formula & space group & method & volume [Å³ per atom] \\
\hline
CaSr2P2 & #36 & r²SCAN & 30.1 \\